DFT results

non-crystalline InGaZnO₄, H atom (neighbours Zn at 1.63 Å (which has 3 O), Zn at 1.74 Å (3 O); nearest O at 2.91 and 2.92 Å; H at 2.21 Å) at an O vacancy holding two H (charge +1; as two H on metals; the missing O was bonded to 1 Ga and 3 Zn; nearest metals Zn at 1.8 Å, Zn at 1.9 Å, Zn at 2.6 Å, Ga at 3.1 Å and In at 3.4 Å) | DFT-r2SCAN (remark: a learned potential made the glass; the structure isn't a minimum in HSE06; this form is never the stable one in HSE06) | isotropic hyperfine coupling a_iso(¹H) 105 MHz | A_min(¹H) (hyperfine principal value of smallest magnitude) 102 MHz | A_mid(¹H) (hyperfine principal value of intermediate magnitude) 103 MHz | largest-magnitude eigenvalue of the ¹H hyperfine matrix 110 MHz
amorphous In-Ga-Zn-O (In:Ga:Zn = 1:2:1), H atom (neighbours Zn at 1.86 Å (which has 3 O), In at 2.09 Å (5 O); nearest O at 2.67 and 2.71 Å; H at 0.930 Å) at an O vacancy holding two H (charge +1; as H2; the missing O was bonded to 2 In, 1 Ga and 1 Zn; nearest metals Zn at 2.3 Å, In at 2.3 Å, In at 2.5 Å, Ga at 2.5 Å and In at 3.3 Å) | HSE06 on r²SCAN geometries (remark: not checked against measurements; a learned potential made the glass; this form is never the stable one in HSE06) | isotropic hyperfine coupling a_iso(¹H) 223 MHz | A_min(¹H) (hyperfine principal value of smallest magnitude) 210 MHz | A_mid(¹H) (hyperfine principal value of intermediate magnitude) 216 MHz | largest-magnitude eigenvalue of the ¹H hyperfine matrix 243 MHz